Simulation summary

Formula, Case, Functional, Remark, Result
"Al0.75Sc0.25N:Ga (8.33 cat%), layered hexagonal structure with the layers fixed flat", "in-plane lattice fixed to that of wurtzite (0001) at -3% biaxial strain, one Al32Sc12Ga4N48 special quasirandom structure", DFT-LDA, not checked against measurements, cell length a 3.108 Å; unit-cell edge c 4.609 Å
"OH-terminated disordered RuO2 layer on Ru(0001) at 3.8 OH/nm², modelling native ruthenium oxide", "reaction O-H* + MoOCl4 → O-MoOCl3* + HCl, A = 1.57 nm², P = 10 Pa", transition-state theory on rev-vdW-DF2//r²SCAN+rVV10, this method missed its lab check on sticking probabilities; includes a rearrangement of the surface; its electronic state is in doubt; one patch of a glass that a learned potential made; other bonds change too; with estimated vibrations, "log10 of the site-normalised net rate (s⁻¹) at 150 °C, parallel reactions not considered 3.9; log10 of the site-normalised net rate (s⁻¹) at 250 °C, parallel reactions not considered 4.2; log10 of the site-normalised net rate (s⁻¹) at 350 °C, parallel reactions not considered 4.1; log10 of the site-normalised net rate (s⁻¹) at 450 °C, parallel reactions not considered 4.1"